| crystal | functional | remark | result |
|---|---|---|---|
| P-3m1 SnS2(0001) on P21/c Ag2SiS3(10-1) | r2SCAN+rVV10 | - | separation work 0.230 J m-2; minimum atom–atom distance between film and substrate 2.55 Å; dipole potential step across the interface -0.132 eV |
| GaAsSb (Sb content 87.5%)/aluminum arsenide interface (substrate: In0.423Ga0.577As(110)) | HSE06+SOC | - | conduction band offset ΔE_c (positive if lower in GaAs0.125Sb0.875) 0.0859 eV; valence band offset ΔE_v (positive if lower in AlAs) 1.39 eV; theoretical band gap E_g of GaAs0.125Sb0.875 0.376 eV; theoretical band gap E_g of AlAs 1.85 eV |
| nickel arsenide on In2AsP(110) | r2SCAN meta-GGA | - | interfacial energy per unit area (γ_int) 0.778 J m-2 |
| strontium stannate/lead titanate interface (substrate: GdScO3(001)) | a dielectric-dependent hybrid+SOC | - | valence band offset ΔE_v (positive if lower in PbTiO3) -1.84 eV; theoretical band gap E_g of SrSnO3 4.50 eV; theoretical band gap E_g of PbTiO3 2.42 eV |
| Im-3m W(110) on Ia-3 Sc2O3(110) | r2SCAN+rVV10 with HSE06 band edges | this method failed a lab check: a barrier's change between two metals on one substrate | n-type Schottky barrier 1.57 eV; p-type Schottky barrier 4.12 eV |
| rhodium(100) deposited on hexagonal gallium nitride (11-20) | r2SCAN+rVV10 | this method failed a lab check: work of separation | separation work 2.92 J m-2 |
| tungsten(110) on top of cubic perovskite-type potassium tantalate (110) | r2SCAN+rVV10 | - | equilibrium interfacial distance d_0 1.48 Å |
| lutetium on boron arsenide (110) | r2SCAN with HSE06 band edges | this method failed a lab check: a barrier's change between two contacts on one III–V crystal; this method failed a lab check: a barrier's change between two nitrides or other such compounds on Si or Ge | n-type Schottky barrier 1.44 eV; p-type Schottky barrier 0.325 eV |
| 4H silicon carbide (11-20) covered by ruthenium(10-11) | r2SCAN+rVV10 with HSE06 band edges | this method failed a lab check: a barrier's change between two metals on one substrate | n-type Schottky barrier 1.39 eV; p-type Schottky barrier 1.75 eV |
| scandium trialuminide (100) deposited on strontium oxide (100) | r2SCAN+rVV10 | - | minimum atom–atom distance between film and substrate 1.82 Å; dipole potential step across the interface 3.15 eV |
| calcium(111) deposited on hexagonal lanthanum(0001) | r2SCAN+rVV10 | - | separation work 1.28 J m-2; minimum atom–atom distance between film and substrate 3.55 Å; ΔΦ (Ca relative to La) -0.185 eV |
| titanium disilicide (010) (Cmcm) deposited on tetragonal hafnium oxide (001) | r2SCAN+rVV10 | this method failed a lab check: work of separation | separation work 2.42 J m-2 |
| hafnium(10-11) deposited on strontium hafnate (001) | r2SCAN+rVV10 | this method failed a lab check: work of separation | separation work 2.15 J m-2 |
| potassium magnesium fluoride (100)/lanthanum copper oxysulfide (001) heterostructure | r2SCAN+rVV10 with HSE06 band edges | - | valence band offset ΔE_v (positive if lower in LaCuOS) -5.04 eV; conduction band offset ΔE_c (positive if lower in LaCuOS) 1.90 eV |
| cubic zirconia(111) deposited on boron subarsenide (0001) | r2SCAN+rVV10 | - | separation work 2.43 J m-2; minimum atom–atom distance between film and substrate 1.45 Å; dipole potential step across the interface -1.37 eV |
| LaRh(111) deposited on cadmium tin arsenide (110) | r2SCAN+rVV10 | this method failed a lab check: work of separation | separation work 1.96 J m-2 |